Within PBE+D3(BJ), a 2D sheet of MgCdCl4 (C2/m, no. 12) (1-layer) is found to have a computed bandgap energy of 4.23 eV.
Ti2GeO6 (C222, no. 21) was studied in SevenNet-l3i5 (machine-learned potential), where its atomic volume equals 19.2 Å3/atom.